Calculated properties

[r2SCAN+rVV10] AsGe5Te4 in #139: NN Ge–As separation = 2.60 Å, NN Ge–Te separation = 2.87 Å
[r2SCAN shifted to the HSE06 gap] zirconium ruthenium platinum antimonide (Zr2RuPtSb2) in #122: ordinary refractive index at 589 nm = 4.97, refractive index nc at 589 nm = 4.95
[r2SCAN+rVV10] C13H12Cl2O6Zn in P-1: electron mass 2° off the a-axis = 2.1 m_0, effective mass of electrons (14° from the normal to the a–c plane) = 39 m_0
[r2SCAN meta-GGA] lutetium platinum aluminum silicide (Lu3PtAl3Si2) in #189: CIE L* = 77, CIELAB red-green coordinate a* = -3, color parameter b* = 1, C* = 3
[r2SCAN meta-GGA] scandium niobium tin carbide (ScNbSnC) in #186: unscreened Drude plasma energy = 4.17 eV, minimum unscreened ħω_p over polarizations = 3.14 eV, lowest plasmon energy = 16.15 eV, solar absorptance of an opaque sample = 48 %, light transmittance τv of a 10 nm layer = 22 %, width of the hyperbolic region = 0.00 eV
[r2SCAN meta-GGA] Ti-Rh-Pt compound TiRh2Pt in #123: real part of the dielectric constant at a wavelength of 633 nm = 2.4, dielectric loss factor ε″ at 633 nm wavelength = 45
[r2SCAN meta-GGA] Y4PdAg2Ga in R-3m: Fermi-level density of states = 0.63 per eV per atom
[r2SCAN meta-GGA] Ag-Au-Al compound Ag2AuAl in #129: incompressibility = 113 GPa
[HSE06 hybrid DFT] F6HgIP in #1: calculated lowest direct bandgap = 3.08 eV, calculated band-gap energy (incl. SOC) = 2.73 eV, calculated minimum direct band gap with spin-orbit coupling = 2.97 eV
[r2SCAN+U] Fr2CeCl6 in P-3m1: principal EFG component Vzz at the Fr site = -0.60 ×10²¹ V/m², asymmetry parameter of the electric field gradient at Fr = 0.00, principal EFG component Vzz at the Ce site = 3.46 ×10²¹ V/m², asymmetry parameter of the electric field gradient at Ce = 0.00, principal EFG component Vzz at the Cl site = 3.95 ×10²¹ V/m², asymmetry parameter of the electric field gradient at Cl = 0.31
[r2SCAN meta-GGA] LaTiSbO6 in Pna21: E(VB) − E(VB−1) = 0.00 eV
[r2SCAN+rVV10] Pb3WO6 in P21/c: average atomic basin volume of lead from Bader analysis = 25.4 Å3, average atomic basin volume of tungsten from Bader analysis = 9.1 Å3, average atomic basin volume of oxygen from Bader analysis = 14.1 Å3